Calculated properties

1. ordered Sn0.25Ge0.75 (1 0 0) (space group C2), 10.4 Å film, hydrogen-capped: PET-MAD-S 1.6 (machine-learned potential) γ (relative to bulk and molecular H2) 0.464 J/m^2
2. ordered Si0.5Sn0.5 (1 0 0) (space group Pmna), 6.3 Å film, hydrogen-capped: r²SCAN+rVV10 γ (relative to bulk and molecular H2) 0.301 J/m^2
3. Ge2Si (1 1 0) (space group Cmc21), 11.8 Å film, hydrogen-capped: r2SCAN γ (relative to bulk and molecular H2) 0.300 J/m^2
4. Si3Ge2Sn (space group I-4m2), (100) surface, 6.0 Å film, hydrogen-capped: r²SCAN+SOC (remark: doubtful: it includes the strain energy of another functional's geometry) γ (relative to bulk and molecular H2) 0.227 J/m^2
5. Ge4Si (space group I41/amd), (001) surface, 14.0 Å film, hydrogen-capped: r²SCAN+rVV10+SOC (remark: doubtful: it includes the strain energy of another functional's geometry) γ (relative to bulk and molecular H2) 0.740 J/m^2
6. α-tin (3 1 1), 7.9 Å film, hydrogen-capped: HSE06 (remark: doubtful: it includes the strain energy of another functional's geometry) γ (relative to bulk and molecular H2) 0.550 J/m^2
7. Ge5Si (0 1 0) (space group P21/m), 4.0 Å film, hydrogen-capped: LDA (remark: doubtful: it includes the strain energy of another functional's geometry) γ (relative to bulk and molecular H2) 0.251 J/m^2
8. SnGe2 (1 0 1) (space group I41/amd), 8.2 Å film, hydrogen-capped: PBEsol γ (relative to bulk and molecular H2) 0.367 J/m^2
9. SnGe5 (0 0 1) (space group P21/m), 10.1 Å film, hydrogen-capped: HSE06 (remark: doubtful: it includes the strain energy of another functional's geometry) γ (relative to bulk and molecular H2) 0.255 J/m^2
10. Sn2GeSi (space group P21/m), (010) surface, 6.4 Å film, hydrogen-capped: r2SCAN γ (relative to bulk and molecular H2) 0.353 J/m^2
11. ordered Sn0.5Ge0.5 (10-10) (space group P63/mmc), 11.2 Å film, hydrogen-capped: r2SCAN γ (relative to bulk and molecular H2) 0.373 J/m^2
12. germanium (Ge) (space group P42/mnm), (0 0 1) surface, 10.0 Å film, hydrogen-capped: LDA (remark: doubtful: it includes the strain energy of another functional's geometry) γ (relative to bulk and molecular H2) 0.056 J/m^2
13. SnGe4Si (0 1 0) (space group Cm), 8.2 Å film, hydrogen-capped: r2SCAN γ (relative to bulk and molecular H2) 0.294 J/m^2
14. ordered Ge0.75Si0.25 (1 1 0) (space group I-42d), 4.0 Å film, hydrogen-capped: r2SCAN γ (relative to bulk and molecular H2) 0.271 J/m^2
15. SnGe4 (space group I41/a), (110) surface, 9.8 Å film, hydrogen-capped: LDA (remark: doubtful: it includes the strain energy of another functional's geometry) γ (relative to bulk and molecular H2) 0.234 J/m^2
16. ordered Si0.5Ge0.5 (1 0 0) (space group Pnnm), 11.1 Å film, hydrogen-capped: rMS-RPBEl (remark: doubtful: it includes the strain energy of another functional's geometry) γ (relative to bulk and molecular H2) 0.583 J/m^2
17. silicon (Si) (space group C2/m), (0 1 0) surface, 7.7 Å film, hydrogen-capped: rVV10 (remark: doubtful: it includes the strain energy of another functional's geometry) γ (relative to bulk and molecular H2) 0.216 J/m^2
18. ordered Sn0.4Ge0.2Si0.4 (1 0 0) (space group C2/m), 10.4 Å film, hydrogen-capped: MACE-MPA-0 (machine-learned potential) γ (relative to bulk and molecular H2) 0.199 J/m^2
19. Sn3Ge2Si (space group I-4m2), (100) surface, 8.6 Å film, hydrogen-capped: r²SCAN+D3(BJ) γ (relative to bulk and molecular H2) 0.483 J/m^2
20. Ge2Si5 (1 0 0) (space group C2/m), 15.7 Å film, hydrogen-capped: r2SCAN γ (relative to bulk and molecular H2) 0.395 J/m^2
21. ordered Ge0.4Si0.6 (0 0 1) (space group C2/c), 9.3 Å film, hydrogen-capped: PET-MAD-S 1.6 (machine-learned potential) γ (relative to bulk and molecular H2) 0.406 J/m^2
22. GeSi4 (space group I41/amd), (001) surface, 13.7 Å film, hydrogen-capped: r2SCAN γ (relative to bulk and molecular H2) 0.476 J/m^2
23. SnSiGe2 (space group Pmc21), (010) surface, 21.3 Å film, hydrogen-capped: LAK (remark: doubtful: it includes the strain energy of another functional's geometry) γ (relative to bulk and molecular H2) 0.332 J/m^2